We ran r²SCAN on an O atom (bonded to 1 In and 3 Zn; 3.05 Å from the defect) at interstitial H (charge -1; as H on metal; nearest metals Zn at 1.7 Å, Zn at 1.7 Å, Ga at 2.2 Å, In at 2.8 Å and In at 3.0 Å) in amorphous-phase InGaZnO4 (remark: such values missed their lab check; a learned potential made the glass; usually not the lowest form at this charge) and found that its ¹⁷O quadrupolar coupling constant C_Q is -1.96 MHz and its η (EFG) is 0.38.